CsCl-type PdCu, niobium atom occupying a palladium lattice site ($\mathrm{Nb_{Pd}}$), substitution level 1/16 by r2SCAN+D3(BJ) => substitution energy -0.08 eV